DFT results

Within HSE, a Ru_Al center in alpha-Al2O3 (+2 charge state, S = 3/2, symmetry close to C3) is found to have a net spin on all the Al atoms of 0.04 electrons, a net spin on all the O atoms of 0.86 electrons and a net spin on all the Ru atoms of 2.10 electrons.